Calculated properties

crystal & case & method & remark & Gibbs energy of reaction at 25 °C [kJ/mol] \\
\hline
aqueous-phase reaction of Y(OH)$_2$(OSi(OH)$_3$)(H$_2$O) with H$_2$O to give Si(OH)$_4$ and Y(OH)$_3$(H$_2$O) & solutes in molecular (undissociated) form, 1 M in pure water, implicit solvation only & DLPNO-CCSD(T)/CBS//B3LYP-D4 plus ωB97M-V/SMD solvation & checked against only a few measurements & 27.6 \\
aqueous reaction with reactants HF and SiHBr(SiH$_3$)$_2$ and products HBr and SiHF(SiH$_3$)$_2$ & solutes in molecular (undissociated) form, 1 M in pure water, implicit solvation only & LC-ωPBE-D3(BJ)/SMD//B3LYP-D4 & checked against only a few measurements; the continuum hydrates HF too weakly & -8.8 \\
solution-phase reaction SiF(NH$_2$)$_2$(NHSiH$_3$) + H$_2$SO$_4$ → SiH$_3$(NH$_2$) + SiF(NH$_2$)$_2$(OS(O)$_2$(OH)) with water as the solvent & solutes in molecular (undissociated) form, 1 M in pure water, implicit solvation only & PBE0-D3(BJ)/SMD//B3LYP-D4 & checked against only a few measurements & -80.2 \\
aqueous reaction with reactants H$_2$O$_2$ and GeH$_3$(GeH$_3$) and products H$_2$O and GeH$_3$(OGeH$_3$) & solutes in molecular (undissociated) form, 1 M in pure water, implicit solvation only & PBE0-D3(BJ)/SMD//B3LYP-D4 & checked against only a few measurements & -330.4 \\
aqueous reaction HOOCCOOH + Sn(OH)3(OGa(OH)2(H2O)) → Sn(OH)3(OC(O)(C(O)(OH))) + Ga(OH)3(H2O) & solutes in molecular (undissociated) form, 1 M in pure water, implicit solvation only & LC-ωPBE-D3(BJ)/SMD//B3LYP-D4 & checked against only a few measurements & -2.7 \\
aqueous reaction with reactants H$_2$O and SiH(OH)$_2$(GeH$_3$) and products Si(OH)$_3$(GeH$_3$) and H$_2$ & solutes in molecular (undissociated) form, 1 M in pure water, implicit solvation only & ωB97M-V/C-PCM//B3LYP-D4 & checked against only a few measurements & -98.1 \\
the aqueous reaction H2O + Ge(OH)3(NHGeH3) → GeH3(NH2) + Ge(OH)4 & undissociated molecules at 1 mol/L in pure water, no explicit solvent & LC-ωPBE-D3(BJ)/SMD//B3LYP-D4 & checked against only a few measurements & -10.8 \\
the aqueous reaction HF + Si(OH)3(OBF(OH)) → BF2(OH) + Si(OH)4 & undissociated molecules at 1 mol/L in pure water, no explicit solvent & LC-ωPBE-D3(BJ)/SMD//B3LYP-D4 & ωB97M-V favors borates' fluorination far too much, to judge by measurements; the continuum hydrates HF too weakly & -16.6 \\